{"compound": "Ru7Ni3", "space_group": "P-6m2", "system": "Ru-site Co (Co_Ru) (site 2 of 4), doped with 4.76% cobalt", "method": "GGA-PBEsol", "density of states within about 0.4 eV of the Fermi level [states/eV per atom]": 1.175, "spin polarisation near the Fermi level [%]": -15.79, "net spin moment of the cell [μB]": 3.393, "largest spin moment on one atom [μB]": 0.554}
{"compound": "SrPdGe3", "space_group": "Fmm2", "method": "MS-PBEl", "density of states within about 0.4 eV of the Fermi level [states/eV per atom]": 0.334}
{"compound": "Sr2PtPd3Ga4", "space_group": "P-4m2", "system": "neutral missing Ga atom (v_Ga) (site 3 of 3), supercell of 30 atoms", "method": "HSE", "density of states within about 0.4 eV of the Fermi level [states/eV per atom]": 0.377}
{"compound": "TiS", "space_group": "P-6m2", "system": "Sn substituting for Ti, 1 in 18", "method": "r²SCAN", "density of states within about 0.4 eV of the Fermi level [states/eV per atom]": 0.332}
{"compound": "CsLiHgF6", "space_group": "P312", "method": "MS1", "remark": "doubtful: the cells may differ in a second way, such as a distortion that only some of them made, so their differences needn't come from the stated change", "density of states within about 0.4 eV of the Fermi level [states/eV per atom]": 0.603}
{"compound": "Fe3PtAl4", "space_group": "P4/mmm", "method": "v2-sregTM", "density of states within about 0.4 eV of the Fermi level [states/eV per atom]": 0.745, "spin polarisation near the Fermi level [%]": -39.30, "largest spin moment on one atom [μB]": 0.548}
{"compound": "Ba2CaRuO6", "space_group": "Fm-3m", "system": "Ca-site Ta (Ta_Ca), 1 of 4 replaced", "method": "HSEsol", "remark": "not the ground state", "density of states within about 0.4 eV of the Fermi level [states/eV per atom]": 0.143, "spin polarisation near the Fermi level [%]": 99.74, "net spin moment of the cell [μB]": 11, "largest spin moment on one atom [μB]": 1.565}
{"compound": "BaPdGeSi2", "space_group": "I4mm", "system": "neutral Pd on the Si site (Pd_Si), supercell of 45 atoms", "method": "r²SCAN", "density of states within about 0.4 eV of the Fermi level [states/eV per atom]": 0.337}
{"compound": "CrIr2Rh", "space_group": "I-4m2", "method": "LDA", "density of states within about 0.4 eV of the Fermi level [states/eV per atom]": 0.998, "spin polarisation near the Fermi level [%]": 13.58, "largest spin moment on one atom [μB]": 1.069}
{"compound": "NaCl-type manganese mononitride", "system": "N-site H (H_N), 1 of 16 replaced", "method": "TM", "remark": "not the ground state", "density of states within about 0.4 eV of the Fermi level [states/eV per atom]": 0.579, "spin polarisation near the Fermi level [%]": 8.53, "net spin moment of the cell [μB]": 51.11, "largest spin moment on one atom [μB]": 3.226}
{"compound": "Au2SnSb2", "space_group": "R-3m", "system": "neutral Cu at an interstitial site (Cu_i), supercell of 35 atoms", "method": "r²SCAN", "density of states within about 0.4 eV of the Fermi level [states/eV per atom]": 0.451}
{"compound": "Si5CGe4", "space_group": "P1", "system": "P substituting for Ge (site 4 of 4), 1 in 12", "method": "GFN1-xTB (tight binding)", "remark": "doubtful: the cells may differ in a second way, such as a distortion that only some of them made, so their differences needn't come from the stated change", "density of states within about 0.4 eV of the Fermi level [states/eV per atom]": 0.130}
{"compound": "Y3Pt2Ni", "space_group": "P21/m", "system": "neutral missing Pt atom (v_Pt) (next to 2 Ni and 7 Y), supercell of 24 atoms", "method": "vdW-DF3-opt2", "density of states within about 0.4 eV of the Fermi level [states/eV per atom]": 0.700}
{"compound": "ordered HfSe1.75Te0.25", "space_group": "P3m1", "system": "neutral Te self-interstitial (Te_i), supercell of 36 atoms", "method": "r2SCAN+D3(BJ)", "density of states within about 0.4 eV of the Fermi level [states/eV per atom]": 0.135}
{"compound": "Sc3ZrSb2", "space_group": "P-4m2", "method": "GGA-PBEsol", "density of states within about 0.4 eV of the Fermi level [states/eV per atom]": 0.859}
{"compound": "Ti2NbSi6", "space_group": "C222", "system": "neutral Si vacancy (14-fold site), 36-atom cell", "method": "r2SCAN+SOC", "density of states within about 0.4 eV of the Fermi level [states/eV per atom]": 0.391}
{"compound": "TaSe2", "space_group": "P-6m2", "method": "LDA (VWN)", "density of states within about 0.4 eV of the Fermi level [states/eV per atom]": 0.682}
{"compound": "C40 titanium disilicide", "method": "GGA-PBEsol", "density of states within about 0.4 eV of the Fermi level [states/eV per atom]": 0.415}
{"compound": "TaWS4", "space_group": "Pmmn", "system": "Ta-site Nb (Nb_Ta), 1 of 4 replaced", "method": "LDA", "density of states within about 0.4 eV of the Fermi level [states/eV per atom]": 0.469}
{"compound": "TaNb14Mo", "space_group": "P4/mmm", "system": "neutral Mo on the Nb site (Mo_Nb) (site 4 of 5), supercell of 32 atoms", "method": "HSE12s", "density of states within about 0.4 eV of the Fermi level [states/eV per atom]": 1.129}
{"compound": "BaMo6Te8", "space_group": "R-3", "system": "neutral missing Te atom (v_Te) (4-fold site), supercell of 30 atoms", "method": "MS-PBEl", "remark": "doubtful: the average over energy may be far from the value at the Fermi level itself, and can even change the other way", "density of states within about 0.4 eV of the Fermi level [states/eV per atom]": 0.340}
{"compound": "BaMgPdZn", "space_group": "R3m", "method": "HISS", "density of states within about 0.4 eV of the Fermi level [states/eV per atom]": 0.461}
{"compound": "Ti2FePt2CuAl2", "space_group": "P-4m2", "method": "mBEEF", "density of states within about 0.4 eV of the Fermi level [states/eV per atom]": 0.452, "spin polarisation near the Fermi level [%]": 19.51, "largest spin moment on one atom [μB]": 1.866}
{"compound": "Sr9Al8SnSi18", "space_group": "C2/m", "system": "close pair", "method": "HSE", "density of states within about 0.4 eV of the Fermi level [states/eV per atom]": 0.155}
{"compound": "Mn2CoSi", "space_group": "Pmmm", "system": "Si-site Sb (Sb_Si), 1 of 8 replaced", "method": "r²SCAN", "remark": "doubtful", "density of states within about 0.4 eV of the Fermi level [states/eV per atom]": 0.445, "spin polarisation near the Fermi level [%]": 88.49, "net spin moment of the cell [μB]": 25, "largest spin moment on one atom [μB]": 3.384}
{"compound": "Co4Ag5Cu3", "space_group": "P3m1", "method": "HSE12", "remark": "doubtful: the cell isn't fully relaxed", "density of states within about 0.4 eV of the Fermi level [states/eV per atom]": 0.245, "spin polarisation near the Fermi level [%]": -9.97, "largest spin moment on one atom [μB]": 2.424}
{"compound": "HfZrTi4N6", "space_group": "P3m1", "system": "neutral Hf on the Ti site (Hf_Ti) (site 1 of 4), supercell of 48 atoms", "method": "SOGGA", "density of states within about 0.4 eV of the Fermi level [states/eV per atom]": 0.390}
{"compound": "Ti5In2Bi", "space_group": "I4/mmm", "system": "In-site Tl (Tl_In), 1 of 8 replaced", "method": "r2SCAN+SOC", "density of states within about 0.4 eV of the Fermi level [states/eV per atom]": 0.879}
{"compound": "BaPdGa", "space_group": "P63/mmc", "method": "HSE", "density of states within about 0.4 eV of the Fermi level [states/eV per atom]": 0.674}
{"compound": "MgPd9Cu2", "space_group": "P4/mmm", "system": "Ag substituting for Cu, 1 in 8", "method": "MS1", "density of states within about 0.4 eV of the Fermi level [states/eV per atom]": 0.858}
{"compound": "Ti2AlC MAX phase", "system": "Ti-site Bi (Bi_Ti), 1 of 16 replaced", "method": "r2SCAN+SOC", "density of states within about 0.4 eV of the Fermi level [states/eV per atom]": 0.390}
{"compound": "Cu15In4", "space_group": "P4/mmm", "method": "GGA-PBEsol", "density of states within about 0.4 eV of the Fermi level [states/eV per atom]": 0.312}